With r²SCAN+rVV10, we obtain for a shorted capacitor of tetragonal (P4mm) KNbO3 (001) between NbO2-ended SrNbO3(001) electrodes (17 cation planes thick, ending in KO, cubic perovskite SrNbO3 strained to fit the film, started as one domain, polarity named as it started, at the interface that the polarization points away from) (remark: not checked against measurements; the film split into two opposed domains, so its polarization and field are only means) a K(film)–Nb(electrode) contacts per unit interface area of 25.4 per nm², a smallest interatomic separation between film-side K and electrode-side Nb of 3.47 Å, an average K(film)–Nb(electrode) contact distance of 3.47 Å, a K(film)–Sr(electrode) contacts per unit interface area of 6.3 per nm², a smallest interatomic separation between film-side K and electrode-side Sr of 4.05 Å and an average K(film)–Sr(electrode) contact distance of 4.05 Å.